Computed values

DFT-r2SCAN predicts that Cu$_{2}$InGaSe$_{2}$Te$_{2}$ in C2, No. 5 has a calculated energy gap of 0.3 eV. DFT-r2SCAN gives SrCaPd$_{2}$CuGe$_{3}$ in P1, No. 1 (uniaxial strain ∥ [001]: -1%) a longest Cu bond length in the first coordination shell of 2.401 Å and a mean transverse normal strain of 0.480 %. HSE12s predicts that C4OS5 in Pc has a calculated minimum vertical band gap of 2.411 eV and a hole effective mass m$_{h}$* harmonically averaged over directions of 1.950 m0. WC predicts that LaAlTeSe in Pm (-2.25% uniaxial strain along [010]) has a calculated energy gap of 0.1 eV.